- monoclinic ZrO2, O_i, charge 0, on the O site with 3 Zr at 2.05 to 2.16 Å, atom: Zr with 8 O at 2.09 to 2.31 Å, 2.2 Å from the defect: r2SCAN ΔSCF (remark: such values missed their lab check, which had only other elements) core-level Zr 3d binding-energy shift (relative to the perfect crystal) 0.24 eV, initial-state part of the Zr 3d shift (relative to the perfect crystal) 0.29 eV, final-state (screening) part of the Zr 3d shift (relative to the perfect crystal) -0.05 eV
- m-ZrO2(001) on a-SiO2, Zr atom (bonded to 6 O at 1.91 to 2.22 Å; 1.7 Å into the monoclinic ZrO2 from the interface) in a stack: PBEsol ΔSCF on HSE06 geometries (remark: atoms' shifts narrowly missed their lab check; one small model of the interface) core-level Zr 3d binding-energy shift (relative to the mean line inside the monoclinic ZrO2) -0.26 eV, initial-state part of the Zr 3d shift (relative to the mean line inside the monoclinic ZrO2) -0.46 eV, final-state (screening) part of the Zr 3d shift (relative to the mean line inside the monoclinic ZrO2) 0.20 eV
- Hf0.5Zr0.5O2 on SiO2 (both amorphous), Zr atom (bonded to 6 O at 2.02 to 2.53 Å; 6.0 Å into the amorphous Hf0.5Zr0.5O2 from the interface) in a stack: HSE06 ΔSCF (remark: atoms' shifts narrowly missed their lab check; one small model of the interface) core-level Zr 3d binding-energy shift (relative to the mean line inside the amorphous Hf0.5Zr0.5O2) 0.27 eV
- HfZrO4 (Pc), F on O's site, polar orthorhombic phase, Hf and Zr in alternate (001) planes, charge -1, on the O site with 2 Zr at 2.03 to 2.16 Å and 1 Hf at 2.13 Å, atom: Zr with 6 O at 2.09 to 2.51 Å and 1 F at 2.21 Å, 2.2 Å from the defect: HSE06 ΔSCF on r2SCAN geometries (remark: such values missed their lab check, which had only other elements) core-level Zr 3d binding-energy shift (relative to the perfect crystal) -2.10 eV
- alpha-quartz SiO2 (P3221), nearest-neighbor Zr_Si–H_i pair, charge +1, atom: Zr with 4 O at 1.91 to 2.13 Å, part of the defect: PBEsol ΔSCF on r2SCAN geometries (remark: such values missed their lab check, which had only other elements) core-level Zr 3d binding-energy shift (relative to Zr on Si's site at charge 0) 1.54 eV
- amorphous ZrO2 on amorphous Al2O3, Zr atom (bonded to 5 O at 2.05 to 2.42 Å; 2.4 Å from the defect's centre; 2.0 Å into the amorphous ZrO2 from the interface) at an O vacancy (charge +1; spin moment 1 μB; 3.1 Å into the amorphous ZrO2 from the interface) in a stack: HSE06 ΔSCF (remark: atoms' shifts narrowly missed their lab check; one small model of the interface; the mean of any spin-split line; includes a wider rearrangement of the stack) core-level Zr 3d binding-energy shift (relative to the same atom without the defect) -0.96 eV